{"formula": "orthorhombic In2STe2(100) slab", "sg": "Imm2", "case": "6.5 Å film", "xc": "HSE06 hybrid DFT", "conduction band minimum below the vacuum level [eV]": 3.85}
{"formula": "CsI2Br", "sg": "Pnma", "case": "(001) surface, 9.7 Å film", "xc": "HSEsol", "conduction band minimum below the vacuum level [eV]": 3.78}